r2SCAN+rVV10 with HSE06 band edges run on BaAgSb(0001) [P6_3/mmc]/SiO2(101) [P4_12_12] finished: VBM of BaAgSb relative to SiO2 = 4.85 eV, CBM of BaAgSb relative to SiO2 = -2.35 eV